Calculated properties

* wurtzite Ga0.67Sc0.33N(0001) film sandwiched between V-terminated VN(111) electrodes under short-circuit conditions, 8 cation planes, ordered alloy with zigzag chains of the minority cation, rock-salt VN strained to the film, single domain, planes counted from the interface the polarization points away from: r2SCAN+rVV10 (remark: not checked against measurements; an interface reacted) out-of-plane polar shift between the cation and anion sublattices at cation layer 7 0.62 Å, out-of-plane polar shift between the cation and anion sublattices at cation layer 8 -1.29 Å